DFT results

cubic perovskite BaO3Ru, +1.5% shear deformation between [110] and [001]
functional: DFT-PBE
DOS within ~0.2 eV of E_F: 0.443 states/eV per atom
spin polarisation in the vicinity of the Fermi level: -5.69 %
largest on-site spin moment: 1.462 Bohr magnetons

Co5Cu [#187], (0001) in-plane biaxial strain of +3%
functional: DFT (LDA)
DOS within ~0.2 eV of E_F: 0.853 states/eV per atom
spin polarisation in the vicinity of the Fermi level: -57.95 %
largest on-site spin moment: 1.602 Bohr magnetons

Mg2CoSi2O7 [P-421m]
functional: PBE+U
enthalpy of formation: -2.75 eV atom⁻¹

AlAsBiGa [#25], under uniaxial strain of +2% in the [001] direction
functional: DFT-PBE
strain energy: 1.877 meV per atom
uniaxial tensile stress (negative in compression): 1.134 GPa

orthorhombic La2O7Ti2 [#36], (001) in-plane biaxial strain of +3%
functional: DFT (r2SCAN)
remark: doubtful
direction-averaged hole mass m_h (harmonic mean): 3.478 m₀

rutile HfO2 [P42/mnm]
functional: DFT-PBE
CBM effective mass: 0.75 m₀

Ge2Si [#164]
functional: DFT (LDA)
computed bandgap energy: 0.50 eV

CuHI2V [#10]
functional: DFT-PBEsol
mean H-site bond distance (CN = 2): 1.856 Å

Zr2TiNbC2Si2 [Pmm2], -0.8% biaxial strain in the (010) plane
functional: DFT (r2SCAN)
DOS within ~0.2 eV of E_F: 0.448 states/eV per atom
strain energy: 1.981 meV per atom
mean in-plane stress σ_∥ (positive = tensile): -2.587 GPa

Ta5NbC6 [P-3m1]
functional: PET-MAD-S 1.6 (machine-learned potential)
elastic constant C44: 201.8 GPa

Cu3Au-type MnPt3, at the lattice parameters of Pt3Zn
functional: DFT (LDA)
DOS within ~0.2 eV of E_F: 0.857 states/eV per atom
spin polarisation in the vicinity of the Fermi level: 35.80 %
largest on-site spin moment: 3.554 Bohr magnetons
experiment: unstrained MnPt3 (Pm-3m): ordered moment = 3.6 μB (for Mn)

As2Se3, 2D sheet
functional: HSE06@PBE
remark: doubtful: the step to a band edge, which was taken from another method's bands, may not hold here
computed bandgap energy: 1.23 eV

AgNi [P4/mmm], +2.4% uniaxial strain along [001], other dimensions held
functional: LDA (VWN)
net spin moment: 0.14 μB/atom

Si2GeC [Cm]
functional: DFT-PBEsol
atomic volume: 15.0 A^3/atom

Mg8S7Se [P3m1], +0.5% uniaxial strain along [0001]
functional: HSE06@PBE
computed E_g^dir: 3.687 eV

SeTeW [#186]
functional: HSE06@PBE
computed bandgap energy: 1.06 eV

F2MoO4Zr [#47]
functional: DFT-PBE
enthalpy of formation: -2.57 eV atom⁻¹

Co3NiSi8 [C2/m], -0.5% uniaxial strain along [010]
functional: DFT (LDA)
DOS within ~0.4 eV of E_F: 0.282 states/eV per atom

Co2Fe5Ni3 [#10], under uniaxial strain of -1% in the [010] direction
functional: DFT-PBEsol
computed bandgap energy: 0.00 eV

Li2MgO6Si2 [#148], at p = 6 GPa
functional: PET-OMAD-S (machine-learned potential)
atomic volume: 8.4 A^3/atom

Ba2O6TiZr [#123], uniaxially strained by +2% along [100], zero transverse strain
functional: DFT (r2SCAN)
CBM effective mass: 0.69 m₀

ITl, 2D sheet, +3% equibiaxial in-plane strain
functional: DFT (r2SCAN)
CBM depth below vacuum: 2.41 eV

K2NbO6Ta [#99], (001) in-plane biaxial strain of +1%
functional: revPBE
remark: doubtful
CBM effective mass: 0.43 m₀

Hf2Li6Se7 [#15]
functional: revPBE
remark: doubtful: it includes the strain energy of another functional's geometry
enthalpy of formation: -1.23 eV atom⁻¹

HfO4Ta [#14]
functional: DFT (LDA)
remark: doubtful
DOS within ~0.4 eV of E_F: 0.434 states/eV per atom

AgCo2Ta [#123], at the lattice parameters of TaRuCo2
functional: DFT (r2SCAN)
net spin moment: 0.00 μB/atom

MoSe2, sheet
functional: GFN1-xTB (tight binding)
remark: doubtful
direction-averaged hole mass m_h (harmonic mean): 1.096 m₀

pre-perovskite O3PbTi [#87], under uniaxial strain of +2% in the [001] direction
functional: DFT (r2SCAN)
computed E_g^dir: 2.651 eV

LaNaO6Ti2 [#25]
functional: DFT (LDA)
bulk modulus K: 206 GPa

AgBr6K2Sb [#225], at p = 2 GPa
functional: DFT (LDA)
atomic volume: 30.6 A^3/atom

F2HP [#19]
functional: rev-vdW-DF2
atomic volume: 13.4 A^3/atom

ZrSiO4 [F-43m]
functional: DFT-PBE
computed E_g^dir: 4.960 eV